With HSE06, we obtain for an orthorhombic beryllium silicon nitride(010) slab (space group #33) (thickness t = 8.6 Å) an electron affinity of 2.35 eV.

Calculations on the (010) face of orthorhombic silver antimony sulfide (AgSbS<sub>2</sub>) (space group #62) (thickness t = 9.6 Å) with HSEsol+SOC yield an electron affinity of 3.97 eV.

With HSE06, we obtain for a monoclinic K<sub>2</sub>PbSSe(010) slab (space group #11) (thickness t = 10.8 Å) an electron affinity of 2.25 eV.

With vdW-DF-C09, we obtain for an orthorhombic Cd<sub>4</sub>ZnS<sub>4</sub>Se(010) slab (space group #44) (thickness t = 8.1 Å) an electron affinity of 4.04 eV.

With LDA, we obtain for a rhombohedral Al<sub>3</sub>B<sub>2</sub>As<sub>5</sub>(11-20) slab (space group #160) (thickness t = 7.5 Å) an electron affinity of 4.61 eV.

With N12-SX, we obtain for a neutral Zr vacancy in a sheet of Hf2ZrS4Se2 (36-atom cell) (remark: doubtful) an electron affinity of 6.58 eV.

Calculations on the (11-20) surface of RbCrVCl6 (space group P312) (6.2 Å film) with PBEsol yield an electron affinity of 4.90 eV.

With r2SCAN+D3(BJ)-ATM, we obtain for a triclinic InGa<sub>3</sub>PAs<sub>3</sub>(010) slab (space group #1) (thickness t = 4.0 Å) an electron affinity of 3.56 eV.

With GAM, we obtain for the (110) face of monoclinic Rb<sub>2</sub>CdZn<sub>2</sub>O<sub>4</sub> (rubidium cadmium zinc oxide) (space group #12) (thickness t = 9.8 Å) an electron affinity of 2.26 eV.

Calculations on the (100) face of tetragonal K<sub>2</sub>NaNbSe<sub>4</sub> (potassium sodium niobium selenide) (space group #121) (thickness t = 8.0 Å) with HISS (remark: doubtful: the cells may differ in a second way, such as a distortion that only some of them made, so their differences needn't come from the stated change) yield an electron affinity of 3.65 eV.

Calculations on the (110) face of monoclinic SrIn<sub>2</sub>I<sub>4</sub> (strontium indium iodide) (space group #12) (thickness t = 13.3 Å) with r2SCAN+D4 yield an electron affinity of 2.52 eV.

With r2SCAN, we obtain for a trigonal CsK<sub>2</sub>At<sub>3</sub>(10-10) slab (space group #164) (thickness t = 9.0 Å) an electron affinity of 1.81 eV.

Calculations on a nanosheet of monoclinic Sc<sub>2</sub>Sb<sub>2</sub>Se<sub>3</sub>Te<sub>3</sub> (space group #8) (1-layer slab) with HSE06+D3(BJ) (remark: doubtful) yield an electron affinity of 4.02 eV.

Calculations on the (10-10) surface of Cs2InBiI6 (space group R-3) (7.7 Å film) with LDA yield an electron affinity of 4.22 eV.

Calculations on a rhombohedral Ga<sub>4</sub>AlN<sub>2</sub>As<sub>3</sub>(11-20) slab (space group #160) (thickness t = 7.3 Å) with HSE06 yield an electron affinity of 3.64 eV.

Calculations on a nanosheet of Sb<sub>4</sub>STe<sub>5</sub> with PBEsol (remark: doubtful) yield an electron affinity of 4.22 eV.

With HSE06, we obtain for the (001) face of monoclinic LiFeSn<sub>2</sub>O<sub>6</sub> (lithium iron tin oxide) (space group #15) (thickness t = 11.0 Å) (remark: not the ground state) an electron affinity of 4.88 eV.

Calculations on a monoclinic Ga<sub>3</sub>P<sub>2</sub>As(100) slab (space group #12) (thickness t = 11.8 Å) with r2SCAN+rVV10 yield an electron affinity of 3.99 eV.

Calculations on a triclinic InGaB<sub>2</sub>As<sub>4</sub>(010) slab (space group #1) (thickness t = 5.5 Å) with HISS yield an electron affinity of 5.01 eV.

Calculations on a sheet of InGaS2 (space group Cm) (1 layer) with rev-vdW-DF2 (remark: doubtful) yield an electron affinity of 3.87 eV.

With r2SCAN, we obtain for the (010) face of monoclinic La<sub>2</sub>ScTiO<sub>6</sub> (lanthanum scandium titanium oxide) (space group #14) (thickness t = 11.3 Å) an electron affinity of 2.28 eV.

Calculations on the (110) surface of thortveitite-type Sc2Ge2O7 (space group C2/m) (5.1 Å film) with r2SCAN yield an electron affinity of 3.00 eV.

With HSE06+D3, we obtain for a nanosheet of rhombohedral TeSe<sub>2</sub> (space group #166) (1-layer slab) an electron affinity of 5.00 eV.

With PBEsol, we obtain for a monoclinic In<sub>2</sub>Ga<sub>2</sub>S<sub>5</sub>Se(100) slab (space group #5) (thickness t = 18.6 Å) (remark: doubtful: the cells may differ in a second way, such as a distortion that only some of them made, so their differences needn't come from the stated change) an electron affinity of 5.11 eV.

With HSEsol, we obtain for the (100) face of tetragonal HgZn<sub>4</sub>Te<sub>5</sub> (mercury zinc telluride) (space group #119) (thickness t = 8.7 Å) an electron affinity of 3.58 eV.

With r2SCAN, we obtain for the (110) face of monoclinic CsBeCl<sub>3</sub> (cesium beryllium chloride) (space group #12) (thickness t = 20.9 Å) an electron affinity of 0.56 eV.

Calculations on neutral V<sub>Se</sub> (next to 2 Ge and 1 Sn) in a sheet of Ge<sub>6</sub>SnSe<sub>8</sub> (30 atoms/cell) with LDA yield an electron affinity of 4.62 eV.

Calculations on the (111) surface of Rb2PdI6 (space group Fm-3m) (6.4 Å film) with SCAN+rVV10 yield an electron affinity of 5.14 eV.

With PBEsol, we obtain for a tetragonal Cd<sub>2</sub>GeSe<sub>4</sub>(101) slab (space group #121) (thickness t = 21.0 Å) an electron affinity of 4.51 eV.

Calculations on the (001) face of orthorhombic RbLiBr<sub>2</sub> (rubidium lithium bromide) (space group #71) (thickness t = 7.7 Å) with optB88-vdW yield an electron affinity of 2.70 eV.

Calculations on a nanosheet of berndtite (tin disulfide) (space group #164) (1-layer slab) with r2SCAN+rVV10 yield an electron affinity of 5.15 eV. As measured, SnS2 (P-3m1) has an electron affinity of 4.2 eV.

With PBEsol, we obtain for the (010) face of monoclinic CuHgInTe<sub>3</sub> (copper mercury indium telluride) (space group #8) (thickness t = 8.9 Å) an electron affinity of 4.02 eV.